- amorphous InZnO_x (In/Zn = 2/1), In atom (bonded to 5 O and 1 H; to 6 O without the defect; 2.02 Å from the defect) at an O vacancy holding one H (charge +1; as H on metal; the missing O was bonded to 3 In; nearest metals In at 2.0 Å, In at 2.3 Å, In at 3.4 Å, In at 3.6 Å and In at 3.8 Å): DFT (r2SCAN) (remark: such values missed their lab check, which had only other elements; a learned potential made the glass) ¹¹⁵In nuclear quadrupole coupling constant (C_Q) -128 MHz, EFG asymmetry parameter η 0.45
- amorphous In-Ga-Zn-O (In:Ga:Zn = 10:1:1), In atom (neighbours O at 2.08, 2.12, 2.14, 2.17 and 2.26 Å; nearest metal Zn at 2.92 Å; 2.4 Å from the defect) at an O vacancy (charge +2; the missing O was bonded to 4 In; nearest metals In at 2.1 Å, In at 2.4 Å, In at 2.4 Å, In at 2.7 Å and In at 3.6 Å): DFT (r2SCAN) (remark: such values missed their lab check, which had only other elements; a learned potential made the glass) ¹¹⁵In nuclear quadrupole coupling constant (C_Q) -241 MHz, EFG asymmetry parameter η 0.28
- amorphous InZnO_x (In/Zn = 1/1), In atom (bonded to 6 O; 2.70 Å from the defect) at interstitial H (charge +1; as a hydroxyl; nearest metals In at 2.4 Å, Zn at 2.4 Å, In at 2.7 Å, Zn at 2.7 Å and In at 2.7 Å): HSE06 on r2SCAN geometries (remark: such values missed their lab check, which had only other elements; a learned potential made the glass) ¹¹⁵In nuclear quadrupole coupling constant (C_Q) -143 MHz
- amorphous In-Ga-Zn-O (In:Ga:Zn = 1:4:1), In atom (bonded to 5 O; 3.97 Å from the defect) at an O vacancy (charge +2; the missing O was bonded to 1 In and 2 Ga; nearest metals In at 1.8 Å, Ga at 2.2 Å, Ga at 2.5 Å, In at 3.2 Å and Ga at 3.5 Å): LAK on r2SCAN geometries (remark: such values missed their lab check, which had only other elements; a learned potential made the glass; includes a lasting rearrangement of the glass) ¹¹⁵In nuclear quadrupole coupling constant (C_Q) 133 MHz
- amorphous In2O3, In atom (bonded to 6 O at 2.06 to 2.30 Å), defect-free, quenched sample 6: r2SCAN with semicore states (remark: such values missed their lab check, which had only other elements; a learned potential made the glass) ¹¹⁵In nuclear quadrupole coupling constant (C_Q) 146 MHz
- amorphous In-Ga oxide (In:Ga = 3:1), In atom (bonded to 7 O; to 6 O without the defect; 3.76 Å from the defect) at an O vacancy (charge 0; the missing O was bonded to 2 In and 2 Ga; nearest metals Ga at 1.5 Å, Ga at 1.7 Å, In at 2.5 Å, In at 2.7 Å and In at 3.6 Å): HSE06 on r2SCAN geometries (remark: such values missed their lab check, which had only other elements; a learned potential made the glass) ¹¹⁵In nuclear quadrupole coupling constant (C_Q) 168 MHz
- amorphous In-Zn oxide (In:Zn = 5:1), In atom (bonded to 5 O; 3.89 Å from the defect) at an O vacancy with one H 2.1 Å away (charge -1; as H on metal; the missing O was bonded to 3 In; the metals nearest to the vacant site are In at 1.7 Å, In at 1.8 Å, In at 2.2 Å, In at 3.6 Å and In at 3.9 Å): LAK on r2SCAN geometries (remark: such values missed their lab check, which had only other elements; a learned potential made the glass; the structure isn't a minimum in HSE06; metals trap two of the electrons, and in HSE06 such forms are almost never as stable as charge +1) ¹¹⁵In nuclear quadrupole coupling constant (C_Q) -178 MHz
- amorphous InGaO_x (In/Ga = 1/1), In atom (bonded to 6 O; 3.10 Å from the defect) at an O vacancy holding two H (charge 0; as two H on metals; the missing O was bonded to 2 In and 1 Ga; nearest metals Ga at 1.7 Å, In at 2.2 Å, In at 2.2 Å, In at 3.6 Å and Ga at 3.7 Å): HSE06 on r2SCAN geometries (remark: such values missed their lab check, which had only other elements; a learned potential made the glass) ¹¹⁵In nuclear quadrupole coupling constant (C_Q) 214 MHz
- amorphous InGaO_x (In/Ga = 2/1), In atom (bonded to 5 O at 2.07 to 2.33 Å), defect-free, quenched sample 8: LAK on r2SCAN geometries (remark: such values missed their lab check, which had only other elements; a learned potential made the glass) ¹¹⁵In nuclear quadrupole coupling constant (C_Q) 375 MHz
- amorphous In-Ga-Zn-O (In:Ga:Zn = 2:1:3), In atom (bonded to 6 O; 3.99 Å from the defect) at an O vacancy (charge 0; the missing O was bonded to 1 Ga and 3 Zn; nearest metals Ga at 1.6 Å, Zn at 1.7 Å, Zn at 1.9 Å, Zn at 2.4 Å and Zn at 3.4 Å): HSE06 on r2SCAN geometries (remark: such values missed their lab check, which had only other elements; a learned potential made the glass) ¹¹⁵In nuclear quadrupole coupling constant (C_Q) 217 MHz
- amorphous In-Ga-Zn-O (In:Ga:Zn = 2:3:1), In atom (bonded to 5 O; 3.98 Å from the defect) at an O vacancy (charge +2; the missing O was bonded to 1 In and 2 Ga; nearest metals Ga at 2.0 Å, In at 2.0 Å, Ga at 3.0 Å, Ga at 3.1 Å and Ga at 3.5 Å): DFT (r2SCAN) (remark: such values missed their lab check, which had only other elements; a learned potential made the glass) ¹¹⁵In nuclear quadrupole coupling constant (C_Q) 157 MHz, EFG asymmetry parameter η 0.62
- amorphous phase of InGaZnO4 (270 K/ps quench), In atom (bonded to 5 O; 3.63 Å from the defect) at an O vacancy with one H 2.3 Å away (charge -1; as H on metal; the missing O was bonded to 2 In and 2 Zn; the metals nearest to the vacant site are Zn at 1.6 Å, In at 1.8 Å, Zn at 1.9 Å, In at 2.3 Å and Ga at 3.4 Å): HSE06 on r2SCAN geometries (remark: such values missed their lab check, which had only other elements; a learned potential made the glass; it may ionize in a larger cell; metals trap two of the electrons, and in HSE06 such forms are almost never as stable as charge +1) ¹¹⁵In nuclear quadrupole coupling constant (C_Q) -248 MHz